Calculated properties

| Crystal | Symmetry | Case | Method | Remark | Result |
|---|---|---|---|---|---|
| O_i in a-In-Ga-O (In:Ga = 1:2) | - | at a site where it rests at charge 0 as a peroxide ion, with O bonded to Ga at 1.90 Å, Ga at 1.97 Å, and O bonded to In at 2.15 Å, In at 2.26 Å | DD-PBE0 | a learned potential made the glass; not checked against measurements, and a related check on crystals missed; one site in one model | transition level below conduction band (0/-2) 1.68 eV; transition level above valence band (0/-2) 2.32 eV |
| coincidence interface of Al3Sc(111) with N-terminated TiN(111) | - | lattices matched 1:4 by surface cells, in-plane rotation 0°, TiN lattice strained to fit by -3.4% and -3.4% | DFT-r2SCAN | this method missed its lab check; an idealized interface; the partner is strained, as a thick film wouldn't be; the parted face is only metastable | work of adhesion 4.72 J/m² |
| Mo(110) (clean surface) | - | reaction Mo(cht)(CO)3 → Mo(cht)(CO)3* (between the inhibitors; Mo(cht)(CO)3 = tricarbonyl(cycloheptatriene)molybdenum) at a full inhibitor layer of ethanol (bound by EtOH → C2H5O* + ½ H2; 5.9 per nm²), less one molecule per cell,, 10 Pa gas pressure, 1.54 nm² cell | transition-state theory on optB88-vdW//r²SCAN+rVV10 | not checked against measurements; from a constrained structure, not a true saddle; the inhibitors move aside, over an unknown barrier; the reference layer relaxed to a lower form; the top may be a constrained point on the way into the layer; with estimated vibrations | log10 of the net rate per site in s⁻¹, ignoring competing reactions (150 °C) -10.1; log10 of the net rate per site in s⁻¹, ignoring competing reactions (250 °C) -9.0; log10 of the net rate per site in s⁻¹, ignoring competing reactions (350 °C) -8.1 |
| a-Al₂O₃ (7.2 OH/nm²) | - | C atom (bonded to 3 H and C; one of 3 alike) of intact adsorbed tBuCOOH, coverage 0.90 × 10¹⁴ cm⁻² | r²SCAN+rVV10 | one small patch, and a learned potential made the glass; the surface is metastable, as it has a lower form | bond length C-H 1.09 Å; bond length C-C 1.54 Å; height above the adsorbate-free surface's top heavy atom 2.3 Å |
| gas-phase dissociation Ti(OMe)4(OH2) → Ti(OMe)3(OH2) + OCH3 | - | - | ωB97M-V//ωB97X-D3(BJ) | not checked against measurements | bond dissociation energy at 0 K 3.73 eV |
| indium-doped ZrO₂ in the polar Pca2_1 phase, In on 12.5% of cation sites with compensating V_O on 3.12% of O sites | - | σ = 0, Zr₂₈In₄O₆₂ SQS (one configuration), lowest path found for P reversal of 32 f.u., no constraint on the path | DFT (LDA) | not checked against measurements | switching barrier 29.3 meV per formula unit |
| W(110) (clean surface) | - | reaction hexyne → C6H9* + H* (by C-H scission; hexyne = 3-hexyne), 10 Pa gas pressure, 1.13 nm² cell | transition-state theory on optB88-vdW//r²SCAN+rVV10 | r2SCAN+rVV10 missed its lab check on sticking probabilities | Arrhenius activation energy of the reaction from the adsorbed state (250 °C) 0.44 eV; log10 of the rate constant of the reaction from the adsorbed state in s⁻¹ (250 °C) 9.2; log10 of the reverse rate constant in s⁻¹ (250 °C) 7.5; log10 of the reaction probability per collision (250 °C) 0.0 |
| methylated amorphous SiO₂ with 2.8 Si-CH₃/nm² and 1.4 OH/nm² (model of SiOCH) | - | tricarbonyl(trimethylenemethane)ruthenium adsorbed, 10 Pa gas pressure, 1.45 nm² cell | transition-state theory on HSE06-D3(BJ)//r²SCAN+rVV10 | not checked against measurements; one patch of a glass that a learned potential made; the slab may have a lower form | log10 of the equilibrium fractional coverage by the intact molecule, ignoring reactions (250 °C) -7.6 |
| the gas-phase dissociative electron attachment e⁻ + RuOF → RuF + O⁻ | - | - | ωB97M-V//ωB97X-D3(BJ) | not checked against measurements; unsure, as CCSD(T) disagrees; a ground state's spin is unsure | thermochemical threshold energy at 0 K 3.43 eV |
| gas-phase dissociative electron attachment e⁻ + Rh(OMe)3 → Rh(OMe)2⁻ (rearranged) + OCH3 | - | - | PBE0-D3(BJ)//ωB97X-D3(BJ) | not checked against measurements | thermochemical threshold energy at 0 K 0.45 eV |
| copper dialuminide (CuAl₂) | I4/mcm, no. 140 | unsupported (110) film with a thickness of 0.57 nm, made, 5-layer slab, Al-terminated on both sides, outermost Al–Al interlayer spacing 1.35 Å before relaxation, ordered N adlayer on the top surface at 4.9 atoms/nm² | DFT-r2SCAN | this method missed its lab check on elements' work functions | work function (mean of the top and bottom faces) 4.30 eV |
| Ti₅Si₃(0001) slab with one W atom substituted at the Ti site 5.1 Å below its Si/Ti-terminated surface | - | - | rev-vdW-DF2 | - | height of W above the clean surface's top atoms -5.12 Å; displacement of W from the lattice site 0.11 Å; distance from W to the nearest Si 2.57 Å; distance from W to the nearest Ti 3.05 Å; Bader charge of W -0.30 e; largest displacement of a host atom 0.08 Å |
| beryllium- and titanium-codoped wurtzite AlN, with 12.5% and 12.5% of cation sites occupied, respectively | - | zero external stress, random alloy modelled by one Al₃₆Be₆Ti₆N₄₈ SQS | r²SCAN+rVV10 | - | volume per cation site 20.51 Å³; c/a ratio 1.574; mean internal parameter u 0.3862 |
| unsupported 8-cation-layer ZrO₂ (100) slab cleaved from the tetragonal P42/nmc phase | - | hkl in the 3.6 × 3.6 × 5.2 Å cell setting, 1×2 surface supercell, pristine surfaces | r²SCAN+rVV10 | not checked against measurements; it may have no barrier to the lower form; only metastable | surface stress along the cell's 5.20 Å edge (positive if tensile) 0.19 N/m; surface stress perpendicular to the cell's 5.20 Å edge (positive if tensile) 7.81 N/m; magnitude of the shear surface stress along the cell's 5.20 Å edge 0.09 N/m |
| N on O's site in amorphous In-Zn oxide (In:Zn = 2:1) | - | at an O site originally bonded to Zn at 1.94 Å, Zn at 2.03 Å, In at 2.19 Å, In at 2.20 Å | DFT-r2SCAN | a learned potential made the glass; not checked against measurements, and a related check on crystals missed; the RPA puts such levels lower in energy; one site in one model; in a larger cell the conduction band may take its electrons | transition level below conduction band (+1/-1) 0.30 eV |
| clean, distorted cubic TaN(100) surface | - | O atom (bonded to 2 Ta of the surface; one of 2 alike) of reacted O3 (split into 3 × O (on Ta)), coverage 0.65 × 10¹⁴ cm⁻² | PBEsol ΔSCF on r²SCAN+rVV10 geometries | not checked against measurements; the thin slab distorts; the surface is metastable, as it has a lower form; the slab is probably too thin, so it may be 0.4 eV off; other products may be lower | core-level O 1s binding-energy shift (relative to O bonded to O in gaseous O3, after adding the adsorbate-free surface's work function) -8.03 eV |
| AlPt | P2₁3, no. 198 | - | r²SCAN + defect scattering theory | not checked against measurements; only the initial slope, as a whole at.% may add far less; may not be converged with the cell's size; spin-orbit coupling would change it | residual resistivity per at.% of excess Pt (dilute limit, with Pt on Al's site as the compensating defect) 59.5 μΩ cm |
| one Mg atom on free-standing monolayer GaSe with one Se vacancy in the upper face | - | - | r²SCAN+rVV10 | not checked against measurements; leaving the opening costs more | barrier to pass through the sheet from its deepest site 1.98 eV |
| tetragonal (P42/nmc) ZrO2 with uncompensated vacancies on 1.56% of the O sites | - | clamped to the polar phase's (001) plane at -2% biaxial strain, in its own lowest orientation, Zr32O63 cell | r²SCAN+rVV10 | not checked against measurements | mean optical permittivity 5.32 |
| two-atom system of uncharged Sc and Hf in free space | - | lowest-energy state found, with respect to the isolated atoms | scalar-relativistic LDA | not checked against measurements; lacks spin-orbit coupling, which matters here | interaction energy (1.6 Å apart) 5.336 eV; interaction energy (1.8 Å apart) -0.079 eV; interaction energy (2 Å apart) -2.189 eV; interaction energy (2.2 Å apart) -2.711 eV |
| bare Ru(0001) | - | ordered monolayer of the phosphonic acid C8H19O3P (R-PO(OH)2 → RPO3H* + ½ H2, R = octyl), 3.17 molecules per nm², 1 per cell | rev-vdW-DF2 | not checked against measurements | reaction energy per molecule (from the uncoated surface and the gas, negative if favourable) -2.58 eV; reaction energy per area (from the uncoated surface and the gas, negative if favourable) -8.2 eV/nm²; work function of the uncoated surface 5.34 eV |
| amorphous InGaZnO₄ generated with a cooling rate of 3 K/ps | - | Ga atom (bonded to 4 O; 3.71 Å from the defect) at an O vacancy holding one H (charge -1; as H on metal; the missing O was bonded to 2 In and 1 Zn; nearest metals In at 1.8 Å, In at 1.8 Å, Zn at 2.0 Å, Ga at 3.0 Å and Ga at 3.4 Å) | DFT-r2SCAN | such values missed their lab check; a learned potential made the glass; metals trap two of the electrons, and in HSE06 such forms are almost never as stable as charge +1 | quadrupole coupling C_Q of ⁷¹Ga 16.6 MHz; field-gradient asymmetry η 0.85 |
| zinc-blende Si₀.₅Ge₀.₅ | - | O interstitial, an ordered alloy, charge 0, Cs symmetry, local vibrational mode: the highest of 2, mainly a stretch of Si-O | DFT-r2SCAN | - | isotope shift of the harmonic wavenumber (¹⁸O in place of ¹⁶O at the defect's O) -45.4 cm-1; isotope shift of the harmonic wavenumber (³⁰Si in place of ²⁸Si at a Si 1.61 Å from the defect's O) -7.1 cm-1 |
| ordered Hf₀.₅Zr₀.₅O₂ | Cmmm, no. 65 | H incorporated on the O sublattice, at the 4g position coordinated by 1 Hf and 2 Zr atoms, mean bond length 2.10 Å | DFT-r2SCAN | this charge state isn't settled | distance from the H atom to its nearest neighbour, Zr (charge -2) 2.06 Å; displacement of the H atom from the lattice site (charge -2) 0.47 Å |